Calculated properties

| Crystal | Method | Work of separation per unit area [J/m^2] | Shortest nearest-neighbor distance across the interface [Å] | CPD [eV] |
|---|---|---|---|---|
| Sn(101)/TaS3(10-1) | r2SCAN+rVV10 | 0.456 | 2.77 | -0.848 |
| Fm-3m ThSe(100) on Fm-3m TiC(100) | r2SCAN+rVV10 | 1.81 | 2.50 | -2.01 |